DFT results

C15H10BF2N3O2 in P-1 by r2SCAN+rVV10 → first-neighbor distance r(C–H) 1.08 Å, first-neighbor distance r(O–N) 1.23 Å, first-neighbor distance r(C–N) 1.34 Å, NN C–C separation 1.38 Å, first-neighbor distance r(B–F) 1.39 Å
HfTa5Ru6 in Cmmm by r2SCAN → interband ε2 at 0.5 eV 93, interband ε2 at 0.75 eV 51, interband ε2 at 1 eV 33, interband ε2 at 1.25 eV 24, interband ε2 at 1.5 eV 21, interband ε2 at 2 eV 20
TlCaScBr6 in P-31c by r2SCAN+rVV10 → magnitude of e²qQ/h at the Br site 81.0 MHz, highest nuclear quadrupole resonance frequency of bromine 45.4 MHz
Rb3Sr(BO3)2 in P-3m1 by r2SCAN → Rb 4p orbital occupancy per atom 6.0, barycentre of the filled part of the Rb 4p band referenced to the Fermi energy -9.89 eV, B 2p orbital occupancy per atom 1.1, barycentre of the filled part of the B 2p band referenced to the Fermi energy -3.95 eV, O 2p orbital occupancy per atom 5.0, barycentre of the filled part of the O 2p band referenced to the Fermi energy -2.43 eV